Calculated properties

L10 CoPt, uniaxially strained by -2.4% along [110] / MEAM (force field) / lowest optical phonon frequency at Γ (imaginary shown as negative): 166.3 1/cm
Hg₂SeTe (P3m1, No. 156) / BEEF-vdW / lowest optical phonon frequency at Γ (imaginary shown as negative): 13.98 1/cm
magnesium niobium oxide (Mg₃Nb₂O₈) (C2/m, No. 12), uniaxially strained by -4.5% along [001] / HISS / lowest optical phonon frequency at Γ (imaginary shown as negative): 127.1 1/cm
Al₇As₅Sb₂ (I4̄m2, No. 119) / DFT-PBEsol / lowest optical phonon frequency at Γ (imaginary shown as negative): 47.06 1/cm
Cd-Sc-Pd compound Cd₂ScPd₂ (C2/m, No. 12) / DFT-PBEsol / lowest optical phonon frequency at Γ (imaginary shown as negative): 74.40 1/cm
barium yttrium antimonide (BaYSb) (P4/nmm, No. 129) / DFT-PBEsol / lowest optical phonon frequency at Γ (imaginary shown as negative): 48.78 1/cm
InGa3Al4P8 (R3m) / DFT (r2SCAN) / lowest optical phonon frequency at Γ (imaginary shown as negative): 39.86 1/cm / average high-frequency dielectric constant: 8.336 / directionally averaged long-wavelength refractive index: 2.887
potassium strontium lead selenide (K₂SrPb₂Se₄) (C2/m, No. 12) / SevenNet-l3i5 (machine-learned potential) / lowest optical phonon frequency at Γ (imaginary shown as negative): 24.14 1/cm